Simulation summary

Rh substituting for Si in ZrSiO4 in I41/amd (25% Rh) was studied in optB86b-vdW, where its total magnetization of the cell equals 1 μB and its largest local magnetic moment (spin contribution) equals 0.566 μB. Within DFT-r2SCAN, a (1 0 0)-oriented AlInCu2Te4 surface in I-4, #82 (slab thickness = 12.2 Å) is found to have an ionization energy of 4.87 eV. Within DFT-PBEsol, Ni2ZrLaGe2 in P-3m1, #164 is found to have an average volume per atom of 17.9 A^3/atom. A neutral vacancy on the Nb sublattice in NbRuO4 in R-3m, #166 (vs. pure elements, 24 atoms/cell) was studied in DFT-r2SCAN, where its formation energy E_f equals 4.43 eV. The (110) surface of RhCo in I41/amd (5.1 Å film) was studied in PBEsol+DMFT, where its max. long-lived d moment (PM state) equals 1.558 μB, its largest instantaneous d-shell magnetic moment equals 1.900 μB and its quasiparticle mass renormalization equals 3.202. In3Al2N3P2 in Cm was studied in PET-MAD-S 1.6 (machine-learned potential), where its ΔH_f equals -0.46 eV per atom. Within DFT-HSE06, a (1 0 0)-oriented Pd2Pt5Mg surface in I4/mmm, #139 (slab thickness = 3.9 Å) (remark: doubtful: it includes the strain energy of another functional's geometry) is found to have an E_surf of 1.92 J m-2. Within DFT-PBEsol, a (0 0 1)-oriented ZnAuPd3 surface in C2/c, #15 (slab thickness = 6.8 Å) is found to have a work function Φ of 5.25 eV. Within DFT-HSE06, a (1 1 0)-oriented Al5Ni4Ti surface in P4/mmm, #123 (slab thickness = 6.0 Å) is found to have a calculated VBM–CBM gap of 0.00 eV. Within DFT-HSE06, Cu3Ni6Ru4Co2 in C2/m, #12 is found to have a magnetic moment of 0.69 Bohr magnetons per atom. The (10-10) surface of La3CoAl3Sn2 in P-62m (6.4 Å film) was studied in DFT-r2SCAN, where its average nearest-neighbor distance equals 2.765 Å, its film thickness t from the outermost nuclear positions equals 4.827 Å and its separation of the closest pair of atoms equals 2.560 Å. Vanadium on the Cr site in IrCrTi2 in Fm-3m, #225 (25% V doping) was studied in DFT-r2SCAN, where its density of electronic states g(E) within roughly 0.4 eV on either side of the Fermi level equals 0.646 states/eV per atom, its spin polarization around the Fermi energy equals -74.33 %, its total magnetization of the cell equals 4.546 μB and its largest local magnetic moment (spin contribution) equals 1.998 μB. Bi on the As site in Ti3Zr3SiAs2 in P31m, #157 (1-in-6 replacement) was studied in DFT-r2SCAN, where its cell parameter a equals 7.022 Å, its lattice constant c equals 3.807 Å, its mean dopant-site bond length (CN = 9) equals 2.895 Å and its relative change in volume per atom equals 2.542 %. Within DFT-HSE06, F on the N site in BiLa7Sb2N2 in I4/mmm, #139 (25% F doping) is found to have a density of electronic states g(E) within roughly 0.4 eV on either side of the Fermi level of 0.676 states/eV per atom. Within vdW-DF-C09, a neutral vacancy on the As sublattice (site 6 of 6) in Al4GaInAs6 in Cm, #8 (vs. pure elements, 36 atoms/cell) (remark: doubtful: it includes the strain energy of another functional's geometry) is found to have a formation energy E_f of 2.85 eV. Zn2BaSb2 in P-3m1, #164 was studied in r2SCAN+D3(BJ)-ATM, where its average volume per atom equals 28.6 A^3/atom.